crystal & symmetry & system & functional & remark & result \\
\hline
AlRbPH & P6₃mc, No. 186 & - & HSE & - & calculated band gap 2.97 eV \\
V₄NbTi & F4̄3m, No. 216 & in the unit cell of TiNbCr₄ & HSE & without LO-TO splitting & top optical phonon 385 cm⁻¹ \\
HfAuGa & F-43m & +3% biaxial strain in the (001) plane & r²SCAN & - & density 12.02 g/cm³; mean distance to the nearest neighbour 2.716 Å; shortest distance from Hf to its first shell of neighbours 2.716 Å; longest distance from Hf to its first shell of neighbours 2.716 Å; strain normal to the (001) plane -3.257 % \\
PdV2O6 & P-1 & on the lattice of CuV2O6 & GGA-PBEsol & - & mean distance to the nearest neighbour 1.739 Å; mean distance from the Pd site to its 4 nearest neighbours 1.949 Å \\
ordered GeS₀.₂Se₀.₂Te₀.₆ & Cm, No. 8 & - & DFT-LDA & - & energy of formation -0.14 eV per atom \\
Cu₂PbSrAs₂ & P3̄m1, No. 164 & in the unit cell of SrBaCu₂As₂ & HSE & without LO-TO splitting & top optical phonon 165 cm⁻¹ \\
ordered Cd₀.₂Hg₀.₆Zn₀.₂S & R3m, No. 160 & at 1.5 gigapascals & r2SCAN50 & - & calculated smallest direct gap 3.386 eV \\
ZnHg3S4 & Amm2 & - & r²SCAN & - & lowest optical phonon at the zone centre (negative if imaginary) 14.34 cm⁻¹ \\
ordered Hg₀.₂₅Cd₀.₇₅Se₀.₂₅Te₀.₇₅ & P3m1, No. 156 & - & Stillinger-Weber (force field) & - & volume 32.3 Å³ per atom \\
Mg3Zn2O5 & C2/m & +1.5% biaxial strain in the (010) plane & GGA-PBEsol & - & lowest optical phonon at the zone centre (negative if imaginary) 128.9 cm⁻¹ \\
AuNiCa & Imma, No. 74 & - & r2SCAN+rVV10 & - & density of states within about 0.2 eV of the Fermi level 0.453 states/eV per atom \\
BaSnWO6 & P312 & on the lattice of SrSnWO6 & GGA-PBEsol & - & lowest optical phonon at the zone centre (negative if imaginary) 65.15 cm⁻¹; mean electronic relative permittivity 4.326; long-wavelength refractive index (mean over directions) 2.080; birefringence (extraordinary less ordinary index) -0.263 \\
MnAs4 & P-1 & - & HSE & - & energy of formation 0.15 eV per atom \\
ZnCu₂SiSSe₃ & Cm, No. 8 & ε_biax = +1.6% in the (001) plane & GGA-PBEsol & without LO-TO splitting & top optical phonon 440 cm⁻¹ \\
Cd₃BeS₃Se & P3m1, No. 156 & at 1 gigapascals & r2SCAN+D4 & - & lowest optical phonon at the zone centre (negative if imaginary) 27.98 cm⁻¹; mean electronic relative permittivity 5.564; long-wavelength refractive index (mean over directions) 2.359 \\
Bi₃AlGa₃As & Pm, No. 6 & - & GGA-PBEsol & - & density of states within about 0.2 eV of the Fermi level 0.089 states/eV per atom \\